Relaxed structures from a DFT study of the aqueous oxidation of the Si-H bond of Si(CH3)3-H (a cluster model of hydrogen-rich SiC or SiCO) by HO2⁻; 3 further explicit waters

They can include metastable forms and fragments. Learned potentials proposed many of the starting structures.

The reactants' complex (3 C, 17 H, 5 O and 1 Si atoms, charge -1, singlet), relaxed in B3LYP-D4 in a continuum of water:
26
pbc="F F F"
C 1.223 -2.228 0.521
Si -0.616 -2.164 0.166
C -1.473 -0.952 1.309
C -0.915 -1.715 -1.629
H -1.19 -3.525 0.412
O 1.576 1.455 -1.175
O 0.652 1.924 -0.143
O 1.624 1.118 2.162
O -1.746 1.889 -1.217
O 1.093 4.518 -0.061
H 1.418 -2.473 1.578
H 1.687 -1.25 0.31
H 1.725 -2.983 -0.105
H -2.559 -0.928 1.12
H -1.314 -1.223 2.366
H -1.078 0.065 1.156
H -0.475 -2.465 -2.306
H -0.457 -0.739 -1.861
H -1.994 -1.645 -1.849
H 1.411 0.497 -1.194
H 1.248 1.403 1.27
H 1.455 0.166 2.207
H -0.823 1.876 -0.809
H -1.983 0.957 -1.319
H 0.92 3.526 -0.113
H 0.59 4.895 -0.797

The products' complex (3 C, 17 H, 5 O and 1 Si atoms, charge -1, singlet), relaxed in B3LYP-D4 in a continuum of water:
26
pbc="F F F"
C 1.583 -1.784 -0.61
Si 0.331 -0.455 -1.064
C 1.072 0.62 -2.419
C -1.205 -1.296 -1.751
H 1.456 -0.963 2.473
O -0.042 0.444 0.246
O 1.13 -0.051 2.512
O -2.469 0.529 1.162
O -1.385 0.188 3.726
O 0.395 3.029 0.163
H 2.513 -1.337 -0.221
H 1.182 -2.456 0.168
H 1.847 -2.403 -1.485
H 0.364 1.405 -2.735
H 1.993 1.119 -2.07
H 1.331 0.021 -3.308
H -1.665 -1.958 -0.998
H -0.962 -1.91 -2.636
H -1.963 -0.554 -2.054
H 0.231 2.032 0.194
H -1.534 0.503 0.758
H -2.797 1.422 0.981
H -1.875 0.336 2.886
H -0.459 0.068 3.416
H 0.227 3.334 1.066
H 0.705 0.114 1.602

An intermediate (3 C, 17 H, 5 O and 1 Si atoms, charge -1, singlet), relaxed in B3LYP-D4 in a continuum of water:
26
pbc="F F F"
C 2.419 0.845 -1.111
Si 0.718 0.284 -0.502
C -0.537 1.629 -0.011
C 0.467 -1.585 -0.296
H 0.104 0.239 -1.989
O 1.247 0.446 1.441
O 2.347 -0.421 1.854
O -2.344 -0.643 -2.029
O -3.048 -1.015 0.747
O -0.93 -0.585 2.585
H 2.324 1.833 -1.592
H 2.797 0.149 -1.879
H 3.185 0.929 -0.324
H -1.561 1.229 -0.075
H -0.405 2.067 0.99
H -0.463 2.442 -0.753
H 0.958 -2.016 0.588
H 0.849 -2.102 -1.193
H -0.609 -1.813 -0.231
H 3.127 0.128 1.669
H -1.421 -0.291 -2.068
H -2.888 0.07 -2.396
H -2.743 -0.857 -0.171
H -2.269 -0.837 1.32
H -0.096 -0.19 2.188
H -1.227 0.067 3.237

An intermediate (3 C, 17 H, 5 O and 1 Si atoms, charge -1, singlet), relaxed in B3LYP-D4 in a continuum of water:
26
pbc="F F F"
C -0.767 -0.899 -1.224
Si 0.892 -0.184 -0.61
C 2.377 -0.574 -1.725
C 1.231 0.762 1.009
H 1.144 -1.584 0.257
O -2.135 1.019 2.2
O -2.687 -0.259 1.823
O -0.661 -2.067 1.937
O -1.611 2.336 -0.083
O 0.492 1.497 -1.425
H -1.565 -0.706 -0.49
H -1.094 -0.453 -2.179
H -0.703 -1.991 -1.356
H 2.312 -1.606 -2.109
H 3.314 -0.506 -1.144
H 2.469 0.107 -2.587
H 0.472 0.515 1.768
H 2.2 0.419 1.412
H 1.267 1.859 0.909
H -1.902 -0.872 1.87
H -1.937 1.455 1.321
H 0.076 -1.892 1.283
H -0.224 -2.068 2.803
H -2.366 2.288 -0.688
H 0.222 1.384 -2.347
H -0.815 2.023 -0.627

An intermediate (3 C, 17 H, 5 O and 1 Si atoms, charge -1, singlet), relaxed in B3LYP-D4 in a continuum of water:
26
pbc="F F F"
C 1.62 0.69 -2.536
Si 1.407 0.295 -0.724
C 2.792 -0.78 -0.094
C 1.258 1.868 0.269
H -3.084 0.325 1.593
O -0.958 -0.33 2.537
O -0.641 -1.581 1.884
O 0.011 -0.621 -0.523
O -3.416 -2.208 1.317
O -2.322 0.688 -0.732
H 2.539 1.278 -2.701
H 0.769 1.28 -2.914
H 1.692 -0.231 -3.138
H 3.76 -0.262 -0.193
H 2.647 -1.03 0.97
H 2.852 -1.723 -0.663
H 2.161 2.49 0.147
H 0.391 2.464 -0.061
H 1.134 1.651 1.343
H -0.327 -1.28 0.984
H -1.874 -0.059 2.136
H -0.854 -0.151 -0.681
H -2.465 -2.362 1.476
H -3.449 -1.216 1.393
H -2.978 0.255 -1.299
H -2.668 0.55 0.212
